{"formula": "Al", "sg": "Fm-3m, No. 225", "case": "under negative hydrostatic pressure", "xc": "r²SCAN", "distance between the Al-Al neighbours that the load stretches most (at 10% mean linear strain) [Å]": 3.102, "distance between the Al-Al neighbours that the load stretches most (at 12% mean linear strain) [Å]": 3.158, "distance between the Al-Al neighbours that the load stretches most (at 14% mean linear strain) [Å]": 3.215, "distance between the Al-Al neighbours that the load stretches most (at 16% mean linear strain) [Å]": 3.271}